rev-vdW-DF2 predicts that H2 on H/Ru(0001) at an H precoverage of 7.9 atoms/nm² (A = 1.02 nm²) (remark: this method missed its lab check on clean surfaces; it may split as it lands) has a change in adsorption energy relative to the clean surface (positive = weaker binding) of 0.00 eV.
RPBE//rev-vdW-DF2 predicts that SiH4 on Cl/Mo(110) at an Cl precoverage of 5.3 atoms/nm² (A = 1.12 nm²) (remark: the same calculation in rev-vdW-DF2 missed its lab check on clean surfaces; the layer rearranges into a higher form than its reference, and a lower one may exist; it may split as it lands; an adsorbed state may be short-lived) has a change in adsorption energy relative to the clean surface (positive = weaker binding) of 1.00 eV.
r2SCAN+rVV10//rev-vdW-DF2 predicts that atomic O adsorbed on Rh(211) precovered with 1.7 hfac per nm² (1.78 nm² cell, hfac: hexafluoroacetylacetonate) (remark: the same calculation in rev-vdW-DF2 missed its lab check on clean surfaces; the search may have missed a lower arrangement of the layer; the slab's lower magnetic state isn't used; the clean surface's cell may differ in width) has a change in adsorption energy relative to the clean surface (positive = weaker binding) of 0.05 eV.